CrAl₃ (space group P6₃/mmc) by TM => net spin moment 0.61 μ_B/atom
MgAlFe2Ni4C2 (space group I4/mmm) by r²SCAN => D(E) averaged from about 0.4 eV below to about 0.4 eV above EF 0.495 states/eV per atom, highest Γ-point phonon frequency of the simulation cell 851.5 cm^-1, Hill-averaged Poisson ratio 0.286, longitudinal wave velocity of the polycrystalline aggregate 7.364 km/s, transverse sound velocity vt of the polycrystalline aggregate 4.030 km/s, ΘD (elastic) 611.6 K
Ca₃Pd₂Au(110) surface (space group P4/mmm), 9.9 Å film by r²SCAN => surface energy per unit area 0.73 J/m2
Ti₃Rh₂Pt₂(001) surface (space group C2/m), 12.6 Å film by BLYP (remark: doubtful: it includes the strain energy of another functional's geometry) => surface energy per unit area 1.18 J/m2
Ru₅Co (space group P3̄m1), nickel substitutional on cobalt, 16.7% Ni by GGA-PBEsol (remark: doubtful) => total spin moment per cell 5.439 μ_B
Ru₂O₅(100) surface (space group C2/m), 7.7 Å film by r²SCAN => mean distance to the closest neighbouring atom 1.859 Å, film thickness measured between the outermost atomic centers 5.921 Å, closest atom–atom distance 1.773 Å
Sc₂Si₃ (space group Fdd2) by optB88-vdW => D(E) averaged from about 0.4 eV below to about 0.4 eV above EF 0.399 states/eV per atom
ordered MoS₁.₅Te₀.₅ (space group Pmm2), bismuth substitutional on molybdenum (site 4 of 4), 1 in 8 by MACE-MPA-0 (machine-learned potential) (remark: doubtful: it includes the strain energy of another functional's geometry) => substitution energy 5.25 eV
HfZrTaS₆, bromine substitutional on sulfur (next to 1 Hf and 2 Zr) in a sheet, 1 in 18 by PET-OMat-S (machine-learned potential) => substitution energy -0.13 eV
CuGaSn (space group R3̄m) by r2SCAN+rVV10 => ΔEf 0.00 eV per atom
orthorhombic GeS (space group Pnma), Bi substituting for Ge, 1 in 16 by rVV10 (remark: doubtful) => substitution energy 0.74 eV
Hf4CN2 (space group I-4m2), Cl substituting for N (site 1 of 2), 1 in 10 by r²SCAN => lattice parameter a 4.574 Å, lattice parameter c 9.254 Å, mean distance between the dopant and its 6 nearest neighbours 2.488 Å, lattice volume change on a per-atom basis 2.705 %